DFT results

HfTa2AlC2 in P63/mmc, no. 194, titanium-for-hafnium substitution (TiHf), 12.5% Ti by HSE06 -> average DOS within approximately ±0.4 eV of the Fermi level 0.236 states/eV per atom
Mg7In2 in P-31m, no. 162, neutral hydrogen at an interstitial site (H_{i}), 27-atom cell by r2SCAN -> displacement d_max of the most displaced host atom 0.080 Å
Ba3Cu2O5 in Immm, no. 71, (0 1 0) facet, 4.0 Å film by BEEF-vdW -> VBM depth below vacuum 3.46 eV
K2SiAsP in Ima2 by PBEsol -> electron effective mass m* 0.77 mₑ
NbVC in Pnma by SevenNet-l3i5 (machine-learned potential) -> Voigt–Reuss–Hill shear modulus 68.91 GPa, VRH-averaged elastic modulus E 184.7 GPa, Voigt-Reuss-Hill Poisson ratio ν_VRH 0.340, polycrystalline longitudinal sound velocity 6.452 km s⁻¹, transverse acoustic velocity vT in polycrystalline form 3.178 km s⁻¹, Debye characteristic temperature from elastic data 456.0 K
cesium nonachlorodibismuthate in P321, no. 150, (10-11) facet, 10.8 Å film by MS0 -> electron affinity (EA) 3.10 eV
AuCrTe2 in R-3m, no. 166, (11-20) facet, 7.9 Å film by PBEsol+DMFT -> calculated E_gap 0.00 eV
ZrS2Br2, neutral sulfur-on-bromine antisite defect (SBr) in a sheet, 30-atom cell, from the pure elements by PBEsol -> defect formation enthalpy ΔHf 1.94 eV
Pd3Sn in I4/mmm, no. 139, (1 0 0) facet, 6.1 Å film by HSE06 (remark: doubtful) -> electron work function 4.63 eV
D022 vanadium trialuminide, platinum-for-aluminum substitution (Pt_{Al}) (site 1 of 2), 1 in 27 by WC (remark: doubtful: it includes the strain energy of another functional's geometry) -> substitutional energy -0.25 eV
Cu2GeSe3 in P31m, Bi substituting for Ge, 1 in 6 by PET-MAD-S 1.6 (machine-learned potential) -> substitutional energy 0.16 eV
LiNiSO4F in P-1, no. 2, neutral oxygen-site vacancy (VO) (site 1 of 4), 32-atom cell by RS-DDH -> calculated width of the largest electronic gap close to EF 5.733 eV, calculated electronic gap between occupied and empty levels 5.733 eV, total spin magnetic moment of the cell 0.000 Bohr magnetons, largest single-site spin moment (m_max) 1.786 Bohr magnetons
In6NP3As2 in Pm, no. 6 by PBEsol -> cell length a 7.105 Å, b-axis lattice constant 4.098 Å, lattice parameter c 10.01 Å
Zr5TaN6 in Pm, no. 6, arsenic-for-nitrogen substitution (AsN) (next to 1 Ta and 5 Zr), 1 in 12 by LDA (remark: doubtful: it includes the strain energy of another functional's geometry) -> substitutional energy 5.56 eV
V2MoS6 in C2/m, no. 12 by rVV10 -> average volume per atom 18.2 Å³ per atom
TiCo2Se3 in P21/m, no. 11 by r2SCAN -> average DOS within approximately ±0.4 eV of the Fermi level 0.394 states/eV per atom, spin polarization around the Fermi energy -66.90 %, largest single-site spin moment (m_max) 1.860 Bohr magnetons
Rb2MgCl2I2 in I4/mmm, no. 139, (1 0 0) facet, 7.6 Å film by HISS+SOC -> VBM depth below vacuum 5.98 eV
Al7P6As in Imm2, no. 44, magnesium-for-aluminum substitution (MgAl) (site 1 of 4), 1 in 14 by PBEsol (remark: doubtful: the moment doesn't fit the electron count, so bands are partly filled on this k-mesh) -> total spin magnetic moment of the cell 0.627 Bohr magnetons, largest single-site spin moment (m_max) 0.079 Bohr magnetons
MgAgZn2 in I-4m2, no. 119, (1 0 0) facet, 6.1 Å film by HISS (remark: doubtful: the cell's symmetry or starting geometry may have kept it from a lower structure) -> electron work function 4.00 eV
BaGeAsP in I212121 by PBEsol+D3(BJ) -> ΔH_mix relative to BaGeP2 (I-42d) and BaGeAs2 (I-42d) 5.426 meV per atom
ScMnRuSi2 in I-4m2, (100) surface, 3.9 Å film by HSEsol -> magnetic moment per atom 0.81 μB/atom
Cu4SiGeS6 in P1 by MN12-SX -> calculated E_gap 1.65 eV
CsTiTeSe in Cc, no. 9 by PBE0 -> average volume per atom 40.2 Å³ per atom
Pb3Sn3S2Se4 in P-3m1, no. 164, (10-10) facet, 7.3 Å film by PBEsol -> electron affinity (EA) 4.25 eV
CaPdGe in P21/c, no. 14, (0 1 0) facet, 8.6 Å film by r2SCAN -> γ_surf 1.13 J/m2
NbMoGe4 in C2/m, no. 12, vanadium-for-molybdenum substitution, 1 in 6 by HSE06 -> average DOS within approximately ±0.4 eV of the Fermi level 0.260 states/eV per atom
Mg3BN3 in P63/mmc, Pd substituting for B, 1 in 8 by r2SCAN -> substitutional energy 5.84 eV
YRh2B2C, (100)-oriented film, about 8 Å thick, with Pd for the outermost Rh by HSE06 (remark: doubtful) -> average DOS within approximately ±0.2 eV of the Fermi level 0.214 states/eV per atom
triclinic bismuth niobate, cerium-for-niobium substitution (CeNb) (site 2 of 2), 1 in 4 by N12 -> total spin magnetic moment of the cell 0.968 Bohr magnetons, largest single-site spin moment (m_max) 0.150 Bohr magnetons
SrPt3Ga2 in P6/mmm, no. 191, neutral hydrogen at an interstitial site (H_{i}), 36-atom cell, from the pure elements by HSE06 (remark: doubtful: it includes the strain energy of another functional's geometry) -> defect formation enthalpy ΔHf 0.35 eV
Mg2NiCu in Fm-3m, no. 225, iron-for-copper substitution (FeCu), 1 in 8 by r2SCAN -> average DOS within approximately ±0.4 eV of the Fermi level 0.468 states/eV per atom, spin polarization around the Fermi energy -12.48 %, total spin magnetic moment of the cell 3.358 Bohr magnetons, largest single-site spin moment (m_max) 3.052 Bohr magnetons
MnPtCuAl in F-43m, no. 216, (1 1 0) facet, 6.4 Å film by HSE06 -> magnetic moment per atom 1.14 μB/atom